DFT results

| compound | space group | method | formation enthalpy [eV/atom] |
|---|---|---|---|
| CuGePS | Pca21 | r²SCAN | -0.29 |
| CdSc2Te4 | Fd-3m | r2SCAN+rVV10 | -1.17 |
| Ba3Bi3O8 | P-1 | r2SCAN+U | -2.11 |
| Pd2PtSi | Pnma, no. 62 | r²SCAN | -0.60 |
| CuGaCl4 | P-42c, no. 112 | HSE | -1.09 |
| VNiPt2 | P4/mmm, no. 123 | r²SCAN | -0.45 |
| KNaGa2O4 | P2221 | HSE | -1.89 |
| Ag3CuRh2O6 | C2/m | r²SCAN | -0.67 |
| SiAs4Te7 | P-3m1, no. 164 | r2SCAN+D4 | 0.05 |
| Mg2NiO3 | C2/m, no. 12 | r2SCAN+U | -2.45 |
| CsGa(SeO4)2 | P-3, no. 147 | r2SCAN+rVV10 | -1.29 |
| Ge7Se12F4 | I-4 | HSE06+D3 | -0.74 |
| CaNb3O6 | P6322 | r²SCAN | -2.85 |
| Nb5MoTe4 | Cmmm, no. 65 | r2SCAN+rVV10 | -0.36 |
| RbSn2CN3H6Br6 | R3 | r2SCAN+rVV10 | -0.71 |
| Cs2MgGeTe4 | Fddd, no. 70 | r2SCAN+rVV10 | -0.81 |